Computed values

PdTeI (P4_2/mmc, #131), r2SCAN-relaxed structure
functional: r²SCAN with spin–orbit coupling + Boltzmann transport with a constant mean free path
remark: the same calculation in r2SCAN missed its lab check; without dispersion, so weakly bound layers or chains may lie too far apart; so anisotropic that a polycrystal's value can lie far from the mean; numerically unsure, as it hardly conducts in one direction
apparent carrier concentration from the magnitude of the mean Hall coefficient at 295 K: 0.0905 ×10²² cm⁻³